{"compound": "cyclo[C(CH(CH3)2)CHCHC(CH3)(O)CHCH] adsorbed on Ru(10-15)", "method": "optB88-vdW//rev-vdW-DF2", "remark": "the same calculation in rev-vdW-DF2 missed its lab check", "formation energy (against CH4(g), H2O(g) and H2(g)) [eV]": 6.33}
{"compound": "O-site F dopant in amorphous InGaZnO (In/Ga/Zn = 2/1/1)", "system": "threefold O site in the pristine host with Ga at 1.87 Å and In at 2.05 and 2.14 Å, E_F = E_C, ½F2 and ½O2 as references", "method": "DD-PBE0", "remark": "a learned potential made the glass; not checked against measurements; one site in one model; includes a lasting rearrangement of the glass", "formation energy (charge -1) [eV]": 0.08}
{"compound": "atomic P adsorbed on Al-terminated θ-CuAl2(001)", "method": "RPBE//rev-vdW-DF2", "remark": "the same calculation in rev-vdW-DF2 missed its lab check", "formation energy (against PH3(g) and H2(g)) [eV]": -1.28}
{"compound": "F_O defect in a-In-Ga-O (In/Ga = 2/1)", "system": "site: O, original bonds: In 2.16/2.17/2.25/2.30 Å, Fermi level: CBM, reference states: ½F2 and ½O2", "method": "HISS", "remark": "a learned potential made the glass; not checked against measurements; one site in one model; may include the glass's own relaxation", "formation energy (charge +1) [eV]": -0.93}
{"compound": "Mo(CO)3 on the Si-terminated (110) surface of Mo5Si3", "method": "r²SCAN+rVV10//rev-vdW-DF2", "remark": "the same calculation in rev-vdW-DF2 missed its lab check", "formation energy (against Mo(s), CH4(g), H2O(g) and H2(g)) [eV]": 4.93}
{"compound": "CH3CH2CH adsorbed on the Ir(211) surface", "method": "optB88-vdW//rev-vdW-DF2", "remark": "the same calculation in rev-vdW-DF2 missed its lab check", "formation energy (against CH4(g) and H2(g)) [eV]": 1.05}
{"compound": "SiClF on the Si-terminated (10-12) surface of NbSi2", "method": "RPBE//rev-vdW-DF2", "remark": "the same calculation in rev-vdW-DF2 missed its lab check", "formation energy (against HF(g), SiH4(g), HCl(g) and H2(g)) [eV]": -1.88}
{"compound": "substitutional F at the O site in low-density amorphous InGaZnO4 (ρ = 5.24 g/cm³)", "system": "O site originally coordinated by Ga (1.82 Å), Zn (1.90 Å) and In (2.11 Å), E_F at the CBM, referenced to ½F2 and ½O2", "method": "HSE06 (relaxed in HSE06)", "remark": "a learned potential made the glass; not checked against measurements; one site in one model", "formation energy (charge +1) [eV]": -0.54, "formation energy (charge -1) [eV]": -0.17}
{"compound": "substitutional H on an O site in amorphous indium gallium oxide (In/Ga = 1/2)", "system": "site-averaged, E_F at the CBM, relative to ½O2 and ½H2", "method": "HISS", "remark": "a learned potential made the glass; not checked against measurements", "formation energy (charge +1) [eV]": 4.05}
{"compound": "SiH3/C54-TiSi2(111) (Si termination, Ti precoverage 17.6 nm⁻²)", "system": "periodic surface cell of 1.36 square nanometres", "method": "r²SCAN+rVV10//rev-vdW-DF2", "remark": "the same calculation in rev-vdW-DF2 missed its lab check on clean surfaces; the program warned about an electronic state; an adsorbed state may be short-lived", "formation energy (against SiH4(g) and H2(g)) [eV]": -2.18, "change in adsorption energy from the clean surface (positive if weaker) [eV]": -1.75}
{"compound": "Cl_O defect in a-Ga-Zn-O (Ga/Zn = 1/5)", "system": "O site, original bond lengths 1.82 Å (Ga) and 1.94, 2.07, 2.11 Å (Zn), Fermi energy at the CBM, relative to ½Cl2 and ½O2", "method": "HISS", "remark": "a learned potential made the glass; not checked against measurements; one site in one model; the ion has left its site, so it's more like an interstitial near a neutral vacancy", "formation energy (charge -1) [eV]": 2.25}
{"compound": "interstitial hydrogen near the Si4O5N2/Si(001) heterointerface", "system": "1.3 Å into the Si from interface 1, bonded to 1 Si at charge +1, bonded to 1 Si at charge -1, Fermi level at the VBM of Si, against H2 molecules", "method": "HISS", "remark": "one site in one model; includes a wider rearrangement of the stack; not converged with the cell's size; its depth differs with its charge; not checked against measurements", "formation energy (charge -1) [eV]": 1.04}